Crystal & Symmetry & Case & experiment & Method & Calculated E_g [eV] \\
\hline
tetragonal Ba4PbO5 & I4, No. 79 & under biaxial strain of +3% in the (001) plane, other dimensions fixed & - & HISS+SOC & 3.97 \\
tetragonal MgPt2Al & I4/mmm, No. 139 & lattice fixed to that of MgPt2In & - & HSE06 hybrid DFT & 0.00 \\
trigonal In2GaP3 & P3m1, No. 156 & ε_biax = -1.5% in the (0001) plane & - & vdW-DF2 & 0.00 \\
rhombohedral In3Al5P6As2 & R3m, No. 160 & - & - & DFT-LDA & 0.66 \\
tetragonal Ba2Zn2AsSbF2 & P4mm, No. 99 & -1% axial strain in the [100] direction & - & PBE0-1/3 & 1.69 \\
triclinic Ge4S7O & P1, No. 1 & - & - & r2SCAN meta-GGA & 2.25 \\
ZrCoZn & Cmcm & +0.8% uniaxial strain along [001] & - & r2SCAN meta-GGA & 0.00 \\
rhombohedral Sb2ScAlO6 & R3m, No. 160 & shear strain of +1.5% between the [1-100] and [0001] directions & - & HSE06 hybrid DFT & 4.37 \\
trigonal BaAg2SeTe & P3m1, No. 156 & - & - & DFT-LDA & 0.27 \\
monoclinic CaPbCdO2ICl & Cm, No. 8 & - & - & HSE06 hybrid DFT & 3.94 \\
Ta2O5 & Pmmn & - & Ta2O5 (phase not stated): band gap 4.0 eV (approximate) & HSE06 hybrid DFT & 3.85 \\
orthorhombic RuRh2 & Immm, No. 71 & - & - & LDA+SOC & 0.00 \\
orthorhombic CaInCl3 & Cmcm, No. 63 & lattice fixed to that of CaInBr3 & - & r2SCAN meta-GGA & 3.70 \\
rhombohedral CsKH2 & R3m, No. 160 & lattice fixed to that of CsRbH2 & - & HSE06 hybrid DFT & 3.67 \\
orthorhombic TaRuNiCu & Pmmm, No. 47 & ε_biax = -1.6% in the (001) plane & - & HSE06 hybrid DFT & 0.00 \\
tetragonal AgNi2Ga & P4/mmm, No. 123 & - & - & HSEsol & 0.00 \\